We ran rev-vdW-DF2 on Ta2CTe2 (P63mc) and found that its E_f is -0.5 eV/atom.